Simulation summary

r2SCAN meta-GGA gives an O atom (bonded to 1 In, 1 Ga and 2 Zn; to 1 In, 1 Ga and 1 Zn without the defect; 2.94 Å from the defect) at interstitial H (charge -1; as H on metal; nearest metals Ga at 1.6 Å, Ga at 2.2 Å, In at 2.2 Å, Ga at 2.8 Å and Zn at 3.0 Å) in a-InGaZnO₄ cooled at a rate of 270 × 10¹² K/s (remark: not checked against measurements; a learned potential made the glass; usually not the lowest form at this charge; without the cell's charged background, about 0.2 eV higher per unit of positive charge; with the core hole its sign may differ) an initial-state O 1s core-level shift (CLS) from the mean O binding energy in the defect-free film of 0.09 eV and an O 1s binding energy shift in the initial-state approximation, relative to the same atom without the defect of 0.17 eV.
r2SCAN meta-GGA predicts that an O atom (bonded to 3 In and 1 Zn; 2.73 Å from the defect) at interstitial H (charge -1; as H on metal; nearest metals In at 1.7 Å, Zn at 2.3 Å, Ga at 3.0 Å, In at 3.4 Å and In at 3.4 Å) in a-InGaZnO (In:Ga:Zn = 2:1:1) (remark: not checked against measurements; a learned potential made the glass; usually not the lowest form at this charge; without the cell's charged background, about 0.2 eV higher per unit of positive charge; with the core hole its sign may differ) has an initial-state O 1s core-level shift (CLS) from the mean O binding energy in the defect-free film of -0.24 eV and an O 1s binding energy shift in the initial-state approximation, relative to the same atom without the defect of -0.12 eV.
r2SCAN meta-GGA predicts that an O atom (bonded to 2 In and 1 Ga; to 2 In and 2 Ga without the defect; 3.46 Å from the defect) at interstitial H (charge -1; as a hydroxyl; nearest metals In at 2.4 Å, Ga at 2.5 Å, In at 2.5 Å, In at 2.7 Å and Ga at 3.0 Å) in amorphous In-Ga mixed oxide with a molar In-to-Ga ratio of 1:1 (remark: not checked against measurements; a learned potential made the glass; metals trap two of the electrons, and in HSE06 such forms are almost never as stable as charge +1; includes a lasting rearrangement of the glass; without the cell's charged background, about 0.2 eV higher per unit of positive charge; with the core hole its sign may differ) has an initial-state O 1s core-level shift (CLS) from the mean O binding energy in the defect-free film of -0.73 eV and an O 1s binding energy shift in the initial-state approximation, relative to the same atom without the defect of -0.55 eV.
r2SCAN meta-GGA predicts that an O atom (bonded to 3 In; to 4 In without the defect; 3.22 Å from the defect) at an O vacancy (charge 0; the missing O was bonded to 3 In and 1 Ga; nearest metals Ga at 1.6 Å, In at 1.8 Å, In at 2.4 Å, In at 2.7 Å and In at 3.4 Å) in a-InGaZnO (In:Ga:Zn = 3:1:1) (remark: not checked against measurements; a learned potential made the glass; with the core hole its sign may differ) has an initial-state O 1s core-level shift (CLS) from the mean O binding energy in the defect-free film of -0.17 eV and an O 1s binding energy shift in the initial-state approximation, relative to the same atom without the defect of -0.14 eV.
r2SCAN meta-GGA gives an O atom (bonded to 2 Ga and 2 Zn; 3.11 Å from the defect) at an O vacancy (charge +2; the missing O was bonded to 3 Ga; nearest metals Ga at 2.5 Å, Ga at 2.6 Å, Ga at 2.8 Å, Zn at 3.5 Å and Ga at 3.6 Å) in a-InGaZnO (In:Ga:Zn = 1:2:1) (remark: not checked against measurements; a learned potential made the glass; includes a lasting rearrangement of the glass; without the cell's charged background, about 0.2 eV higher per unit of positive charge; with the core hole its sign may differ) an initial-state O 1s core-level shift (CLS) from the mean O binding energy in the defect-free film of 0.43 eV and an O 1s binding energy shift in the initial-state approximation, relative to the same atom without the defect of 0.18 eV.
r2SCAN meta-GGA gives an O atom (bonded to 2 In and 1 Ga; 3.18 Å from the defect) at interstitial H (charge +1; as a hydroxyl; nearest metals Zn at 2.4 Å, Zn at 2.4 Å, In at 2.7 Å, In at 3.4 Å and Ga at 3.5 Å) in amorphous In-Ga-Zn oxide (In:Ga:Zn = 2:2:1) (remark: not checked against measurements; a learned potential made the glass; without the cell's charged background, about 0.2 eV higher per unit of positive charge; with the core hole its sign may differ) an initial-state O 1s core-level shift (CLS) from the mean O binding energy in the defect-free film of -0.46 eV and an O 1s binding energy shift in the initial-state approximation, relative to the same atom without the defect of 0.03 eV.